Simulation summary

crystal & system & theory & remark & result \\
\hline
polar orthorhombic (Pca21) Hf0.5Zr0.5O2 & (011) film at +2% biaxial strain, one quasi-random Hf16Zr16O64 cell, lowest unconstrained path found for polarization reversal in 32 formula units & GGA-PBEsol & not checked against measurements & barrier height for polarization switching 22.1 meV per formula unit \\
polar orthorhombic (Pca21) ZrO2 with Ba on 6.25% of the cation sites and compensating vacancies on 3.12% of the O sites & (111) film at +2% biaxial strain, one quasi-random Zr30Ba2O62 cell, lowest unconstrained path found for polarization reversal in 32 formula units & r²SCAN+rVV10 & not checked against measurements; the polar phase is strongly distorted & barrier height for polarization switching 44.4 meV per formula unit \\
Zn/Ti co-substituted wurtzite AlN with cation-site fractions of 16.7% Zn and 16.7% Ti & film orientation (0001), -2% biaxial strain, single quasi-random Al32Zn8Ti8N48 supercell, lowest unconstrained path located for switching 48 formula units & GGA-PBEsol & not checked against measurements & barrier height for polarization switching 90.0 meV per formula unit \\
polar Pca2₁ phase of Hf0.75Zr0.25O2 with 12.5 cat.% Sc and compensating vacancies on 3.12% of O sites & stress-free, single Hf21Zr7Sc4O62 special quasirandom structure, collective polarization reversal through the Pbcm intermediate with oxygen crossing the cation planes & r²SCAN+rVV10 & not checked against measurements & barrier height for polarization switching 185.9 meV per formula unit; end-point energy difference of the switching path (final minus initial) at fixed dopant arrangement 14.8 meV per formula unit; spontaneous polarization P_s (half the switched charge along c) 72.9 μC/cm² \\
polar Pca2₁ phase of Hf0.5Zr0.5O2 with 6.25 cat.% Lu and compensating vacancies on 1.56% of O sites & (111) layer under equibiaxial strain of +2%, one Hf15Zr15Lu2O63 special quasi-random cell, domain-wall-free polarization reversal through the tetragonal phase & DFT-LDA & not checked against measurements & barrier height for polarization switching 28.5 meV per formula unit; end-point energy difference of the switching path (final minus initial) at fixed dopant arrangement 6.3 meV per formula unit; spontaneous polarization P_s (half the switched charge along c) 47.0 μC/cm² \\
polar orthorhombic (Pca21) HfO2 with Ti on 6.25% of the cation sites & (001) epitaxial film, biaxial strain of +2%, alloy modelled by one Hf30Ti2O64 SQS, spatially uniform switching by oxygen transit through the metal planes, via Pbcm & GGA-PBEsol & not checked against measurements & barrier height for polarization switching 166.4 meV per formula unit; end-point energy difference of the switching path (final minus initial) at fixed dopant arrangement 0.2 meV per formula unit; spontaneous polarization P_s (half the switched charge along c) 73.7 μC/cm² \\
polar orthorhombic (Pca21) Hf0.5Zr0.5O2 with La on 3.12% of the cation sites and H on 1.56% of the anion sites & stress-free, one quasi-random Zr16Hf15LaO63H cell, uniform polarization reversal with oxygen crossing the cation planes, through Pbcm & GGA-PBEsol & not checked against measurements & barrier height for polarization switching 147.5 meV per formula unit; end-point energy difference of the switching path (final minus initial) at fixed dopant arrangement 0.8 meV per formula unit; spontaneous polarization P_s (half the switched charge along c) 66.5 μC/cm² \\
wurtzite AlN:Mg,Zr (12.5 cation% Mg, 12.5 cation% Zr, substituted only in every second basal plane) & free of stress, Al36Mg6Zr6N48 per cell, coherent 180° polarization switching through the hexagonal layered form & DFT-LDA & not checked against measurements & barrier height for polarization switching 117.1 meV per formula unit; end-point energy difference of the switching path (final minus initial) at fixed dopant arrangement -0.1 meV per formula unit; spontaneous polarization P_s (half the switched charge along c) 123.2 μC/cm² \\
polar orthorhombic (Pca21) Hf0.75Zr0.25O2 with Ti on 3.12% of the cation sites & zero stress, single Hf23Zr8TiO64 SQS cell, homogeneous polarization switching with polar and spacer layers interchanged & GGA-PBEsol & not checked against measurements; another path to the same state is lower & barrier height for polarization switching 83.2 meV per formula unit \\
polar Pca2₁ phase of HfO2 with 6.25 cat.% Lu and compensating vacancies on 1.56% of O sites & film orientation (001), -2% biaxial strain, single quasi-random Hf30Lu2O63 supercell, lowest unconstrained path located for switching 32 formula units & DFT-LDA & not checked against measurements; the path passes a structure below both polar states & barrier height for polarization switching 31.0 meV per formula unit \\
polar Pca2₁ phase of Hf0.5Zr0.5O2 with 6.25 cat.% Ca and compensating vacancies on 3.12% of O sites & film orientation (001), -2% biaxial strain, single quasi-random Hf15Zr15Ca2O62 supercell, lowest unconstrained path located for switching 32 formula units & HSE06 on r²SCAN+rVV10 geometries & not checked against measurements; the path passes a structure below both polar states & barrier height for polarization switching 20.6 meV per formula unit \\
polar Pca2₁ phase of HfO2 with 12.5 cat.% Al and compensating vacancies on 3.12% of O sites & (111) epitaxial film, biaxial strain of 0%, alloy modelled by one Hf28Al4O62 SQS, spatially uniform switching by oxygen transit through the metal planes, via Pbcm & r2SCAN meta-GGA & not checked against measurements; a more distorted form of the stress-free polar phase is lower & barrier height for polarization switching 200.4 meV per formula unit; end-point energy difference of the switching path (final minus initial) at fixed dopant arrangement 23.3 meV per formula unit; spontaneous polarization P_s (half the switched charge along c) 86.5 μC/cm² \\
Gd-doped wurtzite GaN with Gd on 33.3% of cation sites & (0001) layer under equibiaxial strain of -3%, one Ga32Gd16N48 special quasi-random cell, domain-wall-free polarity inversion through the h-BN-like layered structure & r2SCAN meta-GGA & not checked against measurements & barrier height for polarization switching 411.8 meV per formula unit; end-point energy difference of the switching path (final minus initial) at fixed dopant arrangement 5.7 meV per formula unit \\
wurtzite AlN:Zr with 6.25% cation-site substitution and 2.08% of cation sites vacant for charge compensation & film orientation (0001), +3% biaxial strain, single quasi-random Al44Zr3N48 supercell, lowest unconstrained path located for switching 48 formula units & HSE06 on r²SCAN+rVV10 geometries & not checked against measurements & barrier height for polarization switching 58.3 meV per formula unit \\
o-HfO2 (Pca2_1) anion-doped with S on 6.25% of the anion sublattice & unclamped Hf32O60S4 supercell, homogeneous polarization inversion that interconverts the polar and nonpolar layers & GGA-PBEsol & not checked against measurements & barrier height for polarization switching 102.5 meV per formula unit; end-point energy difference of the switching path (final minus initial) at fixed dopant arrangement 70.6 meV per formula unit; spontaneous polarization P_s (half the switched charge along c) 53.7 μC/cm² \\
polar orthorhombic (Pca21) HfO2 with Sc on 12.5% of the cation sites and compensating vacancies on 3.12% of the O sites & (111) film at -2% biaxial strain, one quasi-random Hf28Sc4O62 cell, uniform polarization reversal with oxygen crossing the cation planes, through Pbcm & r²SCAN+rVV10 & not checked against measurements; includes an atom's hop to another site & barrier height for polarization switching 164.2 meV per formula unit; end-point energy difference of the switching path (final minus initial) at fixed dopant arrangement 7.0 meV per formula unit; spontaneous polarization P_s (half the switched charge along c) 72.2 μC/cm²; spontaneous polarization along the film normal 43.1 μC/cm² \\
Pca2_1 HfO2:(La,Y) with 3.12% La and 3.12% Y on the cation sublattice and 1.56% charge-compensating V_O on the O sublattice & stress-free, one Hf30LaYO63 SQS, homogeneous ferroelectric reversal along the tetragonal-mediated path & r2SCAN meta-GGA & not checked against measurements; the tetragonal structure is distorted & barrier height for polarization switching 65.8 meV per formula unit; end-point energy difference of the switching path (final minus initial) at fixed dopant arrangement 30.3 meV per formula unit; spontaneous polarization P_s (half the switched charge along c) 47.0 μC/cm² \\
orthorhombic (oIII, Pca2_1) Hf0.5Zr0.5O2 with 1.56% of its oxygen sites left vacant without charge compensation & (001) epitaxial film, biaxial strain of 0%, alloy modelled by one Hf16Zr16O63 SQS, spatially uniform switching by oxygen transit through the metal planes, via Pbcm & DFT-LDA & not checked against measurements & barrier height for polarization switching 135.9 meV per formula unit; end-point energy difference of the switching path (final minus initial) at fixed dopant arrangement 0.0 meV per formula unit; spontaneous polarization P_s (half the switched charge along c) 65.7 μC/cm² \\
polar Pca2₁ phase of Hf0.5Zr0.5O2 with 6.25 cat.% Tm and compensating vacancies on 1.56% of O sites & zero stress, single Hf15Zr15Tm2O63 SQS cell, homogeneous polarization switching with polar and spacer layers interchanged & r²SCAN+rVV10 & not checked against measurements; the band's highest image may be no saddle & barrier height for polarization switching 49.1 meV per formula unit \\
polar orthorhombic (Pca21) ZrO2 with N on 1.56% of the anion sites and Cl on 1.56% of the anion sites & zero stress, Zr32O62NCl supercell, lowest-energy unconstrained polarization switching path found for 32 formula units & GGA-PBEsol & not checked against measurements & barrier height for polarization switching 39.6 meV per formula unit \\
Be/Hf co-substituted wurtzite AlN with cation-site fractions of 8.33% Be and 8.33% Hf & σ = 0, Al40Be4Hf4N48 SQS (one configuration), lowest path found for P reversal of 48 f.u., no constraint on the path & r2SCAN meta-GGA & not checked against measurements & barrier height for polarization switching 69.8 meV per formula unit \\
polar o-HfO2 co-doped on the cation sublattice with Ca (6.25%) and Ta (12.5%) & stress-free, single Hf26Ta4Ca2O64 special quasirandom structure, collective polarization reversal through the Pbcm intermediate with oxygen crossing the cation planes & r²SCAN+rVV10 & not checked against measurements & barrier height for polarization switching 158.6 meV per formula unit; end-point energy difference of the switching path (final minus initial) at fixed dopant arrangement 2.7 meV per formula unit; spontaneous polarization P_s (half the switched charge along c) 68.6 μC/cm² \\
wurtzite GaN with Li on 12.5% of the cation sites and P on 12.5% of the cation sites & stress-free, one quasi-random Ga36Li6P6N48 cell, uniform polarization reversal through the layered hexagonal structure & HSE06 on r²SCAN+rVV10 geometries & not checked against measurements & barrier height for polarization switching 368.8 meV per formula unit \\
wurtzite Zn0.67Mg0.33O:Si with 4.17% cation-site substitution and 4.17% of cation sites vacant for charge compensation & cell relaxed to zero stress, single Zn28Mg16Si2O48 SQS, all units switched together via the layered hexagonal phase & GGA-PBEsol & not checked against measurements & barrier height for polarization switching 43.2 meV per formula unit; end-point energy difference of the switching path (final minus initial) at fixed dopant arrangement -4.5 meV per formula unit; spontaneous polarization P_s (half the switched charge along c) 80.5 μC/cm² \\
polar o-HfO2 co-doped on the cation sublattice with Ca (3.12%) and W (3.12%) & stress-free, single Hf30CaWO64 special quasirandom structure, collective polarization reversal through the Pbcm intermediate with oxygen crossing the cation planes & GGA-PBEsol & not checked against measurements & barrier height for polarization switching 162.3 meV per formula unit; end-point energy difference of the switching path (final minus initial) at fixed dopant arrangement 0.5 meV per formula unit; spontaneous polarization P_s (half the switched charge along c) 68.3 μC/cm² \\
polar Pca2₁ phase of HfO2 with 6.25 cat.% Y and compensating vacancies on 1.56% of O sites & (111) layer under equibiaxial strain of -3%, one Hf30Y2O63 special quasi-random cell, domain-wall-free polarization reversal through the tetragonal phase & r²SCAN+rVV10 & not checked against measurements & barrier height for polarization switching 42.0 meV per formula unit; end-point energy difference of the switching path (final minus initial) at fixed dopant arrangement 21.0 meV per formula unit; spontaneous polarization P_s (half the switched charge along c) 52.8 μC/cm²; spontaneous polarization along the film normal 31.8 μC/cm² \\
polar o-Hf0.5Zr0.5O2 co-doped on the cation sublattice with Ge (6.25%) and Ti (6.25%) & zero stress, single Hf14Zr14Ge2Ti2O64 SQS cell, homogeneous polarization switching with polar and spacer layers interchanged & GGA-PBEsol & not checked against measurements; another path to the same state is lower & barrier height for polarization switching 39.2 meV per formula unit \\
polar Pca2₁ phase of HfO2 with 12.5 cat.% Y and compensating vacancies on 3.12% of O sites & film orientation (001), 0% biaxial strain, single quasi-random Hf28Y4O62 supercell, lowest unconstrained path located for switching 32 formula units & HSE06 on r²SCAN+rVV10 geometries & not checked against measurements; its saddle is one of uniform reversal & barrier height for polarization switching 34.8 meV per formula unit \\
Mg/Ti co-substituted wurtzite AlN with cation-site fractions of 16.7% Mg and 16.7% Ti & film orientation (0001), -3% biaxial strain, single quasi-random Al32Mg8Ti8N48 supercell, lowest unconstrained path located for switching 48 formula units & HSE06 on r²SCAN+rVV10 geometries & not checked against measurements & barrier height for polarization switching 79.2 meV per formula unit \\
polar Pca2₁ phase of Hf0.5Zr0.5O2 with 3.12 cat.% Zn and compensating vacancies on 1.56% of O sites & (111) layer under equibiaxial strain of -2%, one Zr16Hf15ZnO63 special quasi-random cell, domain-wall-free polarization reversal through the tetragonal phase & r²SCAN+rVV10 & not checked against measurements; the tetragonal structure is distorted & barrier height for polarization switching 44.8 meV per formula unit; end-point energy difference of the switching path (final minus initial) at fixed dopant arrangement 13.4 meV per formula unit; spontaneous polarization P_s (half the switched charge along c) 52.4 μC/cm²; spontaneous polarization along the film normal 31.3 μC/cm² \\
Mg/Zr co-substituted wurtzite AlN with cation-site fractions of 16.7% Mg and 16.7% Zr & film orientation (0001), -3% biaxial strain, single quasi-random Al32Mg8Zr8N48 supercell, lowest unconstrained path located for switching 48 formula units & DFT-LDA & not checked against measurements & barrier height for polarization switching 66.8 meV per formula unit \\
w-Al0.67Sc0.33N:(Zn,O) with Zn substituting 8.33% of cations and O substituting 8.33% of anions & σ = 0, Al28Sc16Zn4N44O4 SQS (one configuration), lowest path found for P reversal of 48 f.u., no constraint on the path & r²SCAN+rVV10 & not checked against measurements & barrier height for polarization switching 59.8 meV per formula unit \\